When ZnEt2 adsorbed on GaN(0001), with three F for every four top Ga atoms (coverage 0.95 per nm², reacted: split into ZnC2H5 (on F) and C2H5 (on Ga), 1 Zn-C bond opened) is calculated with RPBE-D3//r2SCAN+rVV10 (remark: not checked against measurements; the slab has an unscreened polarization field; other products may be lower), the reactive adsorption energy from the gas (negative if exothermic) is -2.71 eV.